DFT results

Sc₂FeAlC in P4/mmm
functional: r2SCAN+rVV10
formation energy: -0.41 eV per atom

Ba₆Re₂N₆O in R3̄
functional: PBEsol
formation energy: -1.02 eV per atom

MnFe₃N₄ in Pc
functional: LDA
remark: doubtful: it includes the strain energy of another functional's geometry
formation energy: -0.58 eV per atom

NiPbH₆ in R3̄m
functional: optB88-vdW
formation energy: 0.12 eV per atom

WSnS₄ in Pmmn
functional: LDA
remark: doubtful: it relaxed to a cell whose proportions differ from the given one's by over 8%
formation energy: -0.61 eV per atom

TaAu in P4/mmm
functional: HSE06
formation energy: -0.02 eV per atom

C₁₇Fe₅PdO₁₆ in P1̄
functional: rVV10
formation energy: -0.75 eV per atom

RbMg₄Bi₃ in P4/mmm
functional: r2SCAN+D3(BJ)
remark: doubtful: it includes the strain energy of another functional's geometry
formation energy: -0.44 eV per atom

Ce2MnIr4As3 in P-4m2
functional: PBEsol
remark: not the ground state
formation energy: -0.66 eV per atom

Sc3InN2 in P63/mmc
functional: r2SCAN
formation energy: -1.66 eV per atom

LiZnIn in C2/m
functional: LDA
remark: doubtful: it includes the strain energy of another functional's geometry
formation energy: -0.18 eV per atom

TaMo₃Se₇Te in P3m1
functional: rev-vdW-DF2
formation energy: -0.65 eV per atom

Hf₄SiC₃ in P6₃/mmc
functional: HSE06
remark: doubtful: it includes the strain energy of another functional's geometry
formation energy: -1.03 eV per atom

Mn₂Ga₂Si in P3̄m1
functional: r2SCAN
remark: doubtful
formation energy: -0.16 eV per atom

ordered Zn₀.₅Cd₀.₅S₀.₂₅Se₀.₇₅ in P4̄2₁m
functional: SevenNet-0+D3(BJ) (machine-learned potential)
formation energy: -0.65 eV per atom

Ti₃Nb₃Ge₄ in Amm2
functional: SevenNet-l3i5 (machine-learned potential)
formation energy: -0.60 eV per atom

CaMo₂O₄ in I4₁/amd
functional: PBEsol
formation energy: -2.01 eV per atom

ordered Ga₀.₅Al₀.₅BAs₂ in Imm2
functional: PBEsol
formation energy: 0.03 eV per atom

Sc₃As₂S in P3̄m1
functional: PET-MAD-S 1.6 (machine-learned potential)
formation energy: -1.79 eV per atom

WNi₇ in P6̄m2
functional: SCAN
remark: doubtful: it includes the strain energy of another functional's geometry
formation energy: 0.07 eV per atom

Na₂LiSbSe₄ in I4̄
functional: PBEsol
remark: doubtful: it relaxed to a cell whose proportions differ from the given one's by over 8%
formation energy: -0.70 eV per atom

HfZn₃AlGa₂ in C2/c
functional: HSE06
remark: doubtful: it includes the strain energy of another functional's geometry
formation energy: -0.20 eV per atom

Zr₆IrSe₂ in P6̄2m
functional: r2SCAN+rVV10
remark: doubtful: it includes the strain energy of another functional's geometry
formation energy: -0.94 eV per atom

TiPt₃Cu₂ in Cmmm
functional: BEEF-vdW
formation energy: -0.54 eV per atom

ordered SrZr₀.₅Ti₀.₅O₃ in P4/mmm
functional: r2SCAN
formation energy: -3.52 eV per atom

AlGeNO₂ in Imma
functional: HSE06
remark: doubtful: it includes the strain energy of another functional's geometry
formation energy: -1.27 eV per atom

Cu₆In₂SnSb in P6̄m2
functional: PET-OMat-S (machine-learned potential)
formation energy: 0.08 eV per atom

K4Mg4As2BiSb in I4mm
functional: r2SCAN
formation energy: -0.75 eV per atom

La₄SnAsTe₂ in P2/m
functional: LDA
remark: doubtful: it includes the strain energy of another functional's geometry
formation energy: -1.42 eV per atom

Hf2VS2Se4 in P3m1
functional: MS1
remark: doubtful: it includes the strain energy of another functional's geometry
formation energy: -1.17 eV per atom

ordered HgSe₀.₈Te₀.₂ in R3m
functional: AM05
remark: doubtful: it includes the strain energy of another functional's geometry
formation energy: -0.28 eV per atom

Pb₂CaNSb in P4/mmm
functional: RPA@r2SCAN
formation energy: -0.11 eV per atom